Calculated properties

| compound | system | method | Cr 3d AO contribution to the ionized MO (vertical ionization) [%] | O 2p AO contribution to the ionized MO (vertical ionization) [%] | C 2p AO contribution to the ionized MO (vertical ionization) [%] | RMS radius of the vertically ionized orbital [Å] |
|---|---|---|---|---|---|---|
| gaseous Cr(CO)5(NH3) | name: amminepentacarbonylchromium | ωB97M-V//ωB97X-D3(BJ) | 70 | 16 | 11 | 1.6 |